{"compound": "CaBeO₂", "space_group": "I4̄2d", "method": "HSE06", "calculated band gap E_g [eV]": 6.72}
{"compound": "VV in its neutral charge state with germanium in the side position and tin in the back position in 3C-SiC subjected to a strain of (+2, +2, +1)%", "method": "r²SCAN hyperfine tensor", "dipolar coupling constant b for ¹³C on site C1 [MHz]": 21.3}
{"compound": "C15 LaMg₂", "method": "r2SCAN", "enthalpy of formation [eV per atom]": -0.15}
{"compound": "GdCu₂", "space_group": "P6/mmm", "method": "r2SCAN", "magnetic moment [μ_B/atom]": 0.00}
{"compound": "BiICl₂", "space_group": "C2/m", "method": "vdW-DF3-opt2", "enthalpy of formation [eV per atom]": -0.90}
{"compound": "La₂AgIn (111)", "space_group": "Fm3̄m", "method": "PBE", "surface energy [J/m2]": 0.76}
{"compound": "Ca₃Ag₂Si₄", "space_group": "P6̄2m", "method": "r2SCAN", "mean atomic volume [Å³/atom]": 21.7}
{"compound": "ZnTe with 10^16.9 phosphorus dopant atoms per cubic centimetre, synthesized at 400 °C with the anion share set to 0.3", "method": "VASP (PBEsol with hybrid band edges)", "decimal logarithm of the hole number density per cubic centimetre": 16.87, "log10 of the compensating charge concentration in cm⁻³": 12.16}
{"compound": "CaMnCuP₂", "space_group": "P3m1", "method": "r²SCAN+rVV10", "magnetic moment [μ_B/atom]": 0.00}
{"compound": "Au₃InBi (0001)", "space_group": "P3̄m1", "method": "r²SCAN+rVV10", "E_vac − E_F [eV]": 4.07}
{"compound": "VPS", "space_group": "Immm", "method": "PBE", "mean atomic volume [Å³/atom]": 14.3}
{"compound": "KAuTe", "space_group": "P6₃/mmc", "method": "r²SCAN+rVV10", "enthalpy of formation [eV per atom]": -0.73}
{"compound": "Nd₂O₂Se (001)", "space_group": "I4/mmm", "method": "r2SCAN", "remark": "may be polar", "surface energy [J/m2]": 2.02}
{"compound": "Ti₃N₂S (001)", "space_group": "P4/nmm", "method": "r2SCAN", "E_vac − E_F [eV]": 4.17}
{"compound": "double perovskite Ba₂InNbO₆", "method": "r²SCAN+U, scaled to measurement", "E(²E) of Mn⁴⁺ from r2SCAN+U [eV]": 1.85}
{"compound": "SiC: 4H-SiC with 2 C added and 1 Si removed, structure cca0ca", "method": "Our DFT code (PBEsol)", "energy change from the start [eV]": -3.63}
{"compound": "NaInSi₂O₆", "space_group": "C2/c", "method": "r2SCAN", "calculated smallest direct band-gap energy E_g,dir [eV]": 4.60}
{"compound": "CrFeSb₄", "space_group": "P2/m", "method": "r2SCAN", "maximum atomic magnetic moment μ_max [Bohr magnetons]": 3.08, "magnetisation μ_0M [T]": 0.00, "magnitude of the spin polarization at the Fermi level [%]": 0.0, "energy of the lowest non-ferromagnetic order relative to the ferromagnetic state [meV per magnetic atom]": -50}
{"compound": "Si with 5% Ge, doped with 10^20 cm⁻³ Ga, grown at 700 °C", "method": "VASP (PBEsol with hybrid band edges)", "decimal logarithm of the hole number density per cubic centimetre": 20.00, "log10 of the compensating charge concentration in cm⁻³": 17.12, "log₁₀ solid solubility (cm⁻³)": 19.01, "supersaturation Δμ [eV]": 0.398}
{"compound": "CaLaNi₄", "space_group": "R3̄m", "method": "r2SCAN", "enthalpy of formation [eV per atom]": -0.20}
{"compound": "2H-AlP", "method": "r2SCAN", "enthalpy of formation [eV per atom]": -0.74, "expt.": "AlP (F-43m): formation enthalpy -166.5 kJ/mol, or -0.8628 eV/atom (single crystal, 298 K)"}
{"compound": "Pb₃(BO₃)₂", "space_group": "C2/m", "method": "HSE06", "calculated smallest direct band-gap energy E_g,dir [eV]": 3.91}
{"compound": "AlN: AlN with 3 H added, in charge state +1, structure 4ab225", "method": "Our DFT code (PBEsol)", "energy change from the start [eV]": -0.75}
{"compound": "Zr in CHA-type silica with 1 Ge", "method": "Our DFT code (PBE-D4)", "H₂O binding strength [kJ/mol]": 81.8, "CH₃CN binding strength [kJ/mol]": 107, "mass per unit volume [g/cm³]": 1.71, "maximum diameter of a sphere that can diffuse through [Å]": 3.6}
{"compound": "H3C–Si–O–Si–F dimers", "method": "VASP (PBE, initial state)", "shift of the oxygen 1s core level [eV]": -0.27, "Si(2p) core-electron binding energy shift at the left atom [eV]": 0.42}
{"compound": "Na₃BiS₄", "space_group": "P6₃/mmc", "method": "r²SCAN+rVV10", "enthalpy of formation [eV per atom]": -0.92}
{"compound": "hexagonal Cd(OH)₂", "method": "r²SCAN+rVV10", "crystallographic density D_x [g/cm³]": 5.01, "energy relative to competing phases [meV per atom]": -21, "cohesive energy per atom [eV per atom]": 3.53, "expt.": "density 4.79 g/cm³ (given as specific gravity)"}
{"compound": "L12 NbRh₃ (110)", "method": "r²SCAN+rVV10", "surface energy [J/m2]": 3.14}
{"compound": "SrCd₂Br₆", "space_group": "Pbcn", "method": "r²SCAN, averaged at 300 K", "avg. m_h* [m₀]": 3.46}
{"compound": "PmMg2", "space_group": "Fd-3m", "method": "r2SCAN", "remark": "4f levels left out", "calculated band gap E_g [eV]": 0.00}
{"compound": "Zr₂Nb₃Si₃", "space_group": "P6₃/mcm", "method": "r2SCAN", "magnetic moment [μ_B/atom]": 0.15}
{"compound": "Li₃LaI₆", "space_group": "C2/m", "method": "r²SCAN+rVV10", "mean atomic volume [Å³/atom]": 34.8}